Computed values

clean Si-Co-Si trilayer-terminated CoSi2(111), Ga atom (bonded to 3 Cl, and to Co of the surface) of intact adsorbed GaCl3, coverage 0.91 per nm² by r2SCAN+rVV10 (remark: partly dissociated, with a bond stretched by over 18%; at best metastable, as a reacted form is lower) => smallest bond length d(Ga–Cl) 2.13 angstrom, longest Ga-Cl bond distance 2.51 angstrom, Ga–Co bond length to the surface 2.30 angstrom, height along the surface normal, measured from the adsorbate-free slab's topmost heavy atom 1.8 angstrom